InGaAl2Sb4 (Cm) / LDA (remark: doubtful: the gap is so narrow that the bands may be inverted) / effective mass of electrons: 0.03 m_e